Calculated properties

At the r2SCAN+rVV10 level, a shorted capacitor of polar (Pca21) Hf0.5Zr0.5O2 (001) between N-ended TiN(111) electrodes (4 cation planes thick, ordered alloy, rock-salt TiN strained to fit the film, abrupt single-domain model, polarization counted from cubic fluorite, polarity named as it started, at the interface that the polarization points away from) (remark: not checked against measurements; the film didn't stay uniform, so its phase and any polarization are only the starting ones; an electrode reconstructed; the film reconstructed here) shows an interlayer spacing between the last cation layer of the film and the first electrode layer of 3.70 Å, an interface-plane rumpling on the electrode side of 0.28 Å, a net charge of the nearer electrode half by Bader partitioning, normalised to interface area of 3.03 e/nm², a mean QTAIM charge of the outermost O atoms in the film of -1.27 e and a signed distance from the film's outermost cation plane to its outermost oxygen atom (outward positive) of 1.41 Å.